C<sub>7</sub>H<sub>3</sub>F<sub>2</sub>N in P2<sub>1</sub>/m, at 6 GPa / GW (G0W0@PBEsol) / computed band gap 5.18 eV
zinc-blende MgSe in F-43m, +2.25% shear strain between [001] and [110] / r2SCAN meta-GGA / computed band gap 3.26 eV; vs experiment: unstrained MgSe (zinc blende, F-43m): band gap = 4.05 eV (300 K)
h-ditungsten trinitride, +3.6% uniaxial strain along [0001] / HISS+SOC / computed band gap 0.00 eV
stannous bromide in P-3m1, on the lattice of GeBr2 / HSE06 hybrid DFT / computed band gap 2.53 eV; vs experiment: unstrained SnBr2 (Pnma): band gap = 3.4 eV
Al<sub>3</sub>GaN<sub>3</sub>P in Cm / r2SCAN meta-GGA / computed band gap 0.75 eV
Si<sub>9</sub>C<sub>7</sub> in R3m / rev-vdW-DF2 / computed band gap 0.00 eV
yttrium carbide Y<sub>3</sub>C<sub>2</sub> in R-3m, +1.6% biaxial strain in the (11-20) plane / r2SCAN-L / computed band gap 0.00 eV
pyrochlore-type indium pyrosilicate, +2% biaxial strain in the (001) plane / revM06 / computed band gap 5.57 eV
magnesium mercury sulfide MgHg<sub>3</sub>S<sub>4</sub> in R3m, -1% uniaxial strain along [1-100] / TM / computed band gap 0.17 eV
ilmenite CdSnO3 in R-3, +1% uniaxial strain along [11-20] / HSE06 hybrid DFT / computed band gap 2.80 eV; vs experiment: unstrained CdSnO3 (ilmenite, R-3): band gap = 3.07 eV
Pb4SnSe5 in R-3m, at 3 GPa / GW (G0W0@r2SCAN) / computed band gap 0.17 eV
Cs2MnF4 in I4/mmm / HSE06 hybrid DFT / computed band gap 4.50 eV
Ti2Zn3Rh3 in R-3m / WC / computed band gap 0.00 eV
Mg7MnO8 in P4/mmm, -1% uniaxial strain along [110] / r2SCAN meta-GGA / computed band gap 0.98 eV
CsRb3P2Br10 in Pmm2, at 1 GPa / HSE06 hybrid DFT / computed band gap 3.09 eV
alpha-molybdenum diboride, +1% uniaxial strain along [1-100], other dimensions held / HSE06 hybrid DFT / computed band gap 0.00 eV; vs experiment: unstrained MoB2 (hexagonal, P6/mmm): band gap = 0 eV (metallic, no gap)
Co-Ni compound CoNi<sub>2</sub> in P-3m1 / WC / computed band gap 0.00 eV
Ga2Se3 in P61, -0.5% biaxial strain in the (10-10) plane / r2SCAN meta-GGA / computed band gap 1.44 eV; vs experiment: unstrained Ga2Se3 (β, Cc): band gap = 2.04 eV (77 K, indirect, electroabsorption)
NaCdI3 in R-3, +1% biaxial strain in the (0001) plane / HSE06 hybrid DFT / computed band gap 3.27 eV
C<sub>4</sub>H<sub>8</sub>N<sub>10</sub>O<sub>8</sub> in P-1 / HSE06+D3(BJ) / computed band gap 3.85 eV
TiSeS<sub>4</sub> in P2/m / TASK / computed band gap 0.90 eV
Ge3Bi2Te6 in R3m, +0.75% uniaxial strain along [11-20] / HSE06 hybrid DFT / computed band gap 0.00 eV; vs experiment: unstrained Ge3Bi2Te6 (R-3m): band gap = 0.24 eV (0 K)
Sc<sub>2</sub>Si<sub>4</sub>O<sub>11</sub> in P-1, +1.6% uniaxial strain along [100] / DSH / computed band gap 8.44 eV
calcium scandium oxide in Pnma, +3% uniaxial strain along [010] / PBE0 / computed band gap 5.95 eV
zirconium nickel sulfide Zr<sub>2</sub>NiS<sub>4</sub> in Cm, -1.5% uniaxial strain along [010] / HSE06 hybrid DFT / computed band gap 0.67 eV
CoZrO3 in R-3 / HSE12s / computed band gap 5.31 eV
cesium molybdenum fluoride Cs<sub>2</sub>MoF<sub>5</sub> in P4/mmm / CAM-B3LYP / computed band gap 7.03 eV
barium platinum germanide BaPt<sub>2</sub>Ge in P6<sub>3</sub>/mmc / HSE06 hybrid DFT / computed band gap 0.00 eV
actinium(III) oxide in P-3m1, -1% biaxial strain in the (0001) plane / HSEsol / computed band gap 4.80 eV
Al<sub>2</sub>B<sub>2</sub>P<sub>3</sub>As in P3m1 / HSE06 hybrid DFT / computed band gap 0.68 eV
AsN<sub>9</sub> in R-3 / DSH / computed band gap 6.16 eV
lutetium tin oxide Lu<sub>2</sub>SnO in P4/nmm, +3% uniaxial strain along [110] / DFT (PBEsol) / computed band gap 0.00 eV